{"formula": "ordered Sc₀.₁₂₅Al₀.₈₇₅N", "sg": "Cm, monoclinic", "case": "Ca(Sc), alloy with an ordered atomic arrangement", "xc": "r2SCAN with HSE06 band edges + a polaron self-interaction correction", "remark": "such peaks were too low in GaN; this method missed its lab check on levels", "PL peak position for radiative electron capture by the 0 charge state [eV]": 2.92}
{"formula": "amorphous In-Ga-Zn oxide (In:Ga:Zn = 5:1:3)", "case": "O atom (bonded to 1 Ga and 3 Zn; 3.20 Å from the defect) at an O vacancy (charge 0; the missing O was bonded to 3 In and 1 Zn; nearest metals Zn at 1.7 Å, In at 2.0 Å, In at 2.2 Å, In at 2.8 Å and Zn at 3.0 Å)", "xc": "r2SCAN meta-GGA", "remark": "such values missed their lab check; a learned potential made the glass; it may ionize in a larger cell", "¹⁷O NMR quadrupolar coupling parameter C_Q [MHz]": -1.93, "η (EFG)": 0.75}
{"formula": "Si₃N₄ (amorphous, surface NH₂: 4.3 nm⁻², surface NH: 4.3 nm⁻²)", "case": "band of the antisymmetric C-H stretch of CH3 bonded to N (the highest in wavenumber of 3 such; 2 modes per cell) at the reacting site after the step N-H* + Hf(NMe2)4 → N-Hf(NMe2)3* + HNMe2, cell covering 1.2 square nanometres", "xc": "DFT (PBEsol)", "remark": "one small patch, and a learned potential made the glass; the product may have lower forms", "average length of the bonds undergoing the stretching vibration [Å]": 1.103}
{"formula": "a bilayer of α-In2Se3-type In2S3 (fourfold side up) on α-In2Se3-type In2S3 (fourfold side down) in AbBcA BaCcB stacking", "case": "under a vertical pressure of 1 GPa, sites lettered from the bottom, anions in capitals", "xc": "HSE06 on r2SCAN+rVV10 geometries", "remark": "not checked against measurements; a layer's own planes slip at some shifts, so it may keep its form only by symmetry", "ΔV (electrostatic potential averaged over atomic sites, top layer − bottom layer) [mV]": -9.8}
{"formula": "amorphous mixed oxide of indium, gallium and zinc in the atomic proportions 1:4:1", "case": "O vacancy holding one H (charge 0; as H on metal; the missing O was bonded to 1 In, 1 Ga and 1 Zn; nearest metals Zn at 2.3 Å, Ga at 2.4 Å, In at 2.6 Å, Ga at 2.9 Å and Zn at 3.1 Å)", "xc": "LAK on r2SCAN geometries", "remark": "not checked against measurements; a learned potential made the glass; this form is never the stable one in HSE06", "second-moment width √M2 of the full In, Ga and H ESR hyperfine envelope [mT]": 97.0, "standard deviation of the complete electron paramagnetic resonance line shape from hyperfine coupling to all indium, gallium and hydrogen nuclei but the single largest contributor [mT]": 6.2, "fractional spin participation ratio in a supercell of approximately 170 atoms": 0.036}
{"formula": "amorphous Rh65Ta35", "case": "melt-quenched", "xc": "r2SCAN on PBEsol geometries", "remark": "a learned potential made the glass", "DOS at the Fermi level [states/(eV atom)]": 0.63}
{"formula": "Si", "sg": "Fd3̄m, cubic", "case": "substitutional V on the Si site at the (111) extrinsic stacking fault, in the q = +1 charge state", "xc": "HSE06 on r2SCAN geometries", "remark": "not checked against measurements; the charge may not stay on the guest; the cell has no gap, so the charge may not stay on the guest", "E_seg at the site nearest the fault plane, negative for binding [eV]": 0.017, "segregation energy at the lowest-energy site near the fault (negative = bound) [eV]": -0.003}
{"formula": "hexacoordinate site on the (011̄2) face of GaF₃", "case": "reaction Ga(OCH3)* + F* + Si(CH3)3(OCH3)(g) → Ga(OCH3)2* + SiF(CH3)3(g) at a top Ga atom (originally bonded to 6 F), simulation cell with a 2.01 nm² cross-section parallel to the surface", "xc": "HSE06-D3(BJ)//r2SCAN+rVV10", "remark": "not checked against measurements; a state may be metastable", "energy of reaction for ligand uptake [eV]": -0.54}
{"formula": "Si-O scission by H₃PO₄(aq) in SiF₃-OTi(OH)₃ (Ti silicate cluster)", "case": "1 M etchant, 3 more waters treated explicitly, associative channel", "xc": "ωB97M-V/C-PCM//B3LYP-D4", "remark": "this method missed its lab check; includes the metal's uptake of water; the metal may hold too few waters; forms with a further bridge, which can be much lower, were left out", "free energy of the pre-reaction complex with respect to the isolated reactants at 25 °C [kJ/mol]": -7.4, "Gibbs free energy of the first transition state (Si-O bond formation) relative to the separated reactants at 25 °C [kJ/mol]": 7.1, "free energy of intermediate 1 (adduct) at 25 °C with respect to the separated reactants [kJ/mol]": -16.7, "Gibbs free energy change from the isolated reactants to the second transition state (involving 2 H transfers) at 25 °C [kJ/mol]": 38.0, "relative Gibbs energy of the adduct INT2 (25 °C, separated reactants as zero) [kJ/mol]": 28.5, "ΔG of the product complex vs. separated reactants (25 °C) [kJ/mol]": 16.4}
{"formula": "Ga-Zn-O in the amorphous phase (Ga:Zn at. ratio 1:1)", "case": "Zn atom (bonded to 4 O at 1.92 to 2.08 Å), defect-free quenched configuration #6", "xc": "HSE06 on r2SCAN geometries", "remark": "such values missed their lab check; a learned potential made the glass", "⁶⁷Zn quadrupole coupling constant (C_Q) [MHz]": -15.8}
{"formula": "Ga_1 on clean GaAs(110)", "xc": "HSE06//r2SCAN+rVV10", "remark": "the same calculation in r2SCAN+rVV10 missed its lab check on barriers", "lowest hopping diffusion barrier [eV]": 0.146, "second-lowest directional hopping barrier for surface diffusion [eV]": 0.573}
{"formula": "amorphous In-Ga-Zn oxide (In:Ga:Zn = 2:1:3)", "case": "O atom (of a hydroxyl; neighbours Zn at 2.05 Å (which has 5 O), Zn at 2.09 Å (5 O), In at 2.27 Å (6 O); H at 1.014 Å; 1.01 Å from the defect) at interstitial H (charge -1; as a hydroxyl; nearest metals Zn at 2.2 Å, In at 2.4 Å, In at 2.6 Å, Zn at 2.7 Å and Zn at 2.8 Å)", "xc": "HSE06 on r2SCAN geometries", "remark": "such values missed their lab check; a learned potential made the glass; it may ionize in a larger cell; metals trap two of the electrons, and in HSE06 such forms are almost never as stable as charge +1", "¹⁷O NMR quadrupolar coupling parameter C_Q [MHz]": -3.89, "η (EFG)": 0.27}
{"formula": "a-SiO₂ (4.1 OH/nm²)", "case": "band of the O-H stretch of OH bonded to Hf (the higher in wavenumber of 2 such; one mode per cell) at the reacting site before the step O-H* + O-Hf(OH)3* → (O)2Hf(OH)2* + H2O (earlier: HfCl4 binds at O-H and loses Cl as HCl, then H2O replaces the grafted group's Cl with OH, releasing HCl (three times)), cell covering 1.5 square nanometres", "xc": "r2SCAN+rVV10", "remark": "such values missed their lab check in r2SCAN+rVV10; one small patch, and a learned potential made the glass", "harmonic vibrational wavenumber ν̃ [cm⁻¹]": 3942, "anharmonic frequency (Morse estimate) [cm⁻¹]": 3757, "harmonic vibrational frequency upon H-to-D isotopic substitution [cm⁻¹]": 2875}
{"formula": "ordered GeSe₀.₂₅S₀.₇₅", "sg": "P1̄, triclinic", "case": "Mgᵢ, ordered alloy, chemical potentials referenced to the elemental phases", "xc": "HSE06 hybrid DFT", "remark": "a lower state may be missing; the guest may have taken a host atom's site; not checked against measurements", "defect formation enthalpy with the Fermi energy at midgap [eV]": 0.02, "thermodynamically stable charge state at EF = E_VBM + Eg/2 [e]": 0.00, "formation energy (charge 0, Fermi level at VBM) [eV]": 0.02}
{"formula": "β-ZrF₄(100) with one ZrF₄ adunit", "case": "reaction ZrH2* + F* + H2(g) → ZrH3* + HF(g) at the added Zr atom (originally bonded to 6 F), simulation cell with a 1.54 nm² cross-section parallel to the surface", "xc": "r2SCAN+rVV10", "remark": "not checked against measurements", "energy of reaction for ligand uptake [eV]": 2.09}
{"formula": "Si-O hydrolysis of Si(OH)₃-OZr(OH)₃ (Zr silicate cluster) aided by H₃PO₄(aq)", "case": "1 M etchant, 3 more waters treated explicitly, associative channel", "xc": "B3LYP-D4/C-PCM", "remark": "this method missed its lab check; the metal has fewer neighbors than in many solids, so may react far more easily than its film; the metal may hold too few waters; forms with a further bridge, which can be much lower, were left out", "increase in Gibbs energy at 25 °C across the pair of points setting the barrier in ωB97M-V [kJ/mol]": 89.4}
{"formula": "gaseous Pd(PMe3)", "case": "name: (trimethylphosphine)palladium", "xc": "binary-encounter-Bethe (BEB) theory on G0W0 levels//ωB97X-D3(BJ)", "remark": "not checked against measurements", "k_ion (Maxwellian electrons, kBT = 2 eV) [m³/s]": 2.2e-15, "k_ion (Maxwellian electrons, kBT = 3 eV) [m³/s]": 1.1e-14, "k_ion (Maxwellian electrons, kBT = 5 eV) [m³/s]": 4.9e-14, "k_ion (Maxwellian electrons, kBT = 10 eV) [m³/s]": 2e-13}
{"formula": "TiC", "sg": "Fm-3m", "case": "Sb migration by the vacancy mechanism, on C's site, paired with a vacancy of C", "xc": "optB86b-vdW on r2SCAN geometries", "remark": "not checked against measurements", "vacancy–solute binding energy, positive for attraction [eV]": 0.18}
{"formula": "nitrided SiO2 on the polar faces of 4H-SiC", "case": "C atom (bonded to 1 H at 1.09 Å and 3 Si at 1.99 to 2.02 Å; 2.9 Å from the defect's centre; 0.9 Å into the amorphous SiO2 from the interface at the Si face (0001) of 4H-SiC) at interstitial H (charge -1; 0.7 Å into the amorphous SiO2 from the interface at the Si face (0001) of 4H-SiC) in a stack", "xc": "PBEsol ΔSCF on HSE06 geometries", "remark": "atoms' shifts narrowly missed their lab check; one small model of the interface; includes this model's interface dipole", "C 1s XPS peak shift toward higher binding energy relative to the mean line inside defect-free 4H-SiC [eV]": -0.70, "initial-state part of ΔEB(C 1s) w.r.t. the mean EB of interior sites in 4H-SiC with the defect absent [eV]": -0.69, "screening contribution to the C 1s binding-energy shift, referenced to the average peak position inside the 4H-SiC without the defect [eV]": -0.01}
{"formula": "solution-phase oxidation by HO₂⁻ of the Ge–Si linkage in GeH₂(SiH₃)–SiH₃ (a cluster mimicking SiGe, with water as solvent)", "case": "multistep oxidation in 1 M etchant with 4 extra explicit solvent waters", "xc": "ωB97M-V/SMD//B3LYP-D4", "remark": "this method missed its lab check; the change with temperature is unreliable; ωB97M-V's barriers for Ge and SiGe are far above those from measured etch rates", "overall free-energy barrier ΔG‡ (80 °C, largest climb from the reactants or any earlier minimum) [kJ/mol]": 54.0, "lg(k/s⁻¹) per bond from Eyring theory at 80 °C and c(etchant) = 1 mol/L": 4.9}
{"formula": "N₂H₄(ads) → NH₂NH(ads) + H(ads) on Ru(0001) at a CH₂CHCH₂ precoverage of 2.9 nm⁻²", "case": "1.02 nm² of surface per periodic cell", "xc": "RPBE//rev-vdW-DF2", "remark": "any barrier to entering the layer is left out", "apparent activation barrier, referenced to the gas-phase reactant [eV]": 0.79}
{"formula": "OH-terminated amorphous InGaZnO₄ (6.9 OH nm⁻²)", "case": "Pt atom (bonded to 4 C, and to 2 O of the surface) of intact adsorbed Pt(MeCp)Me3, surface coverage 0.86 nm⁻²", "xc": "r2SCAN on r2SCAN+rVV10 geometries", "remark": "one small patch, and a learned potential made the glass; the surface is metastable, as it has a lower form; partly dissociated, with a bond stretched by over 18%; a bond of the surface opens", "Bader charge on Pt in the ground state [e]": 0.71, "Bader charge on Pt in the core-hole state, including the charge of the hole [e]": 0.69, "adsorbate Bader electron gain in the core-hole state (overstates charge transfer)": 0.23}
{"formula": "gaseous Te(NH2)(NHtBu)", "case": "name: amido(tert-butylamido)tellurium", "xc": "ωB97M-V//ωB97X-D3(BJ)", "remark": "the ion is at best metastable", "energy change of the cation on relaxation from the neutral geometry [eV]": -0.74}
{"formula": "surface-hydroxylated m-HfO₂(1̄11) (2.3 OH_t and 2.3 OH_br per nm²)", "case": "surface Hf atom (bonded to 6 O, and to O of the adsorbate; 1.6 Å below the adsorbate-free surface's top heavy atom) beside the adsorbed product of the step O-H* + O-Zr(OH)3* → (O)2Zr(OH)2* + H2O (earlier: ZrCl4 binds at O-H and loses Cl as HCl, then H2O replaces the grafted group's Cl with OH, releasing HCl (three times)), surface coverage 0.76 nm⁻²", "xc": "r2SCAN+rVV10", "remark": "the product may have lower forms", "shortest Hf–O bond length [Å]": 2.05, "distance from Hf to its farthest bonded O neighbor [Å]": 2.31, "distance from surface Hf to the bonded O atom of the adsorbate [Å]": 2.27}